- NiAs-type CrTe (P63/mmc), (11-20) surface, 6.1 Å film: DFT-PBEsol electronic density of states near the Fermi level (within about 0.4 eV) 0.606 states/eV per atom, spin polarization near the Fermi level 31.15 %, largest local magnetic moment (spin contribution) 3.345 μB